First-principles data

We ran r²SCAN+D3(BJ)-ATM on trigonal Cd4Mg2STe5 (No. 156) and found that its mean electron mass is 0.14 m_e.
When AgAuGa2Se4 (I-4) is calculated with r²SCAN+rVV10 (remark: doubtful: the gap is so narrow that the bands may be inverted), the mean electron mass is 0.04 m_e.
We ran AK13 on hexagonal BaMgOS (No. 186) (remark: doubtful) and found that its mean electron mass is 0.87 m_e.
We ran GGA-PBEsol on tetragonal KLi2BN2 (No. 139) and found that its mean electron mass is 0.49 m_e.